[r2SCAN meta-GGA] CuZn [Pm-3m], in tension along [111], other stresses relaxed (remark: past the first instability in r2SCAN): interatomic distance of the most elongated Cu-Zn neighbor pair at 20% strain in tension = 3.034 Å